Simulation summary

Within ωB97X-D3(BJ), the metathesis reaction TiF4 + Al(CH3)2Cl → TiClF3 + Al(CH3)2F in the gas phase is found to have a Ti–Cl internuclear separation for the new bond in the first-listed product of 2.17 Å, a first-product Mayer bond order for the newly created Ti–Cl bond of 1.12, a Hirshfeld charge of Ti in the first product of 0.74 e, a d(Al–F) of the new bond in the second product of 1.67 Å, a Mayer bond order (MBO) of the newly formed Al–F bond in the second product of 1.06 and a Hirshfeld charge on Al in the second product of 0.65 e.

Within r2SCAN meta-GGA, the Ti-Cl complex formed by replacing two Cu atoms with one Ti and one Cl in copper (space group Fm-3m) (supercell with 108 lattice sites) is found to have a pair separation r(Ti–Cl) for the most stable structure identified of 2.35 Å.

Within ωB97X-D3(BJ), gaseous TiCl4(PMe3)⁻ (doublet, anion of: tetrachloro(trimethylphosphine)titanium) is found to have a distance between the central Ti atom and a coordinating Cl atom of 2.333 Å, a r(Ti-P) of 2.571 Å, a minimum Cl-Ti-Cl angle of 96 deg, a maximum Cl-Ti-Cl angle of 122 deg, a smallest Cl–Ti–P valence angle of 80 deg and a widest angle at titanium between Ti–Cl and Ti–P bonds of 176 deg.

Within ωB97X-D3(BJ), an intermediate minimum on the potential energy surface for the gas-phase ligand exchange Ti(CH3)Cl3 + AlH3 → TiH(CH3)Cl2 + AlH2Cl (S = 0, new bonds formed and old bonds not yet broken) is found to have a length of the Ti–Cl bond that is cleaved in the reaction of 2.45 Å, a Mayer bond order of the reaction's scissile Ti–Cl bond of 0.58, a length of the Al–H bond that is cleaved in the reaction of 1.70 Å, a Mayer bond order of the reaction's scissile Al–H bond of 0.42, a Ti–H separation for the bond created by the reaction of 1.80 Å and a Mayer bond order (MBO) of the Ti–H bond created during the reaction of 0.52.